Calculated properties

- GaAs in F-43m, ordered P-for-As substitution (1 per 4 As sites), neutral Ga<sub>4</sub>As<sub>3</sub>P supercell, space group P-43m, (111)[11-2] shear, all other stress components relaxed: r2SCAN meta-GGA elastic strain energy per atom at a shear strain of 1.4% 0.6 meV per atom, elastic strain energy per atom at a shear strain of 3.5% 3.5 meV per atom, elastic strain energy per atom at a shear strain of 7% 13.2 meV per atom, elastic strain energy per atom at a shear strain of 10.5% 28.5 meV per atom, elastic strain energy per atom at a shear strain of 14% 48.7 meV per atom, elastic strain energy per atom at a shear strain of 17.5% 72.9 meV per atom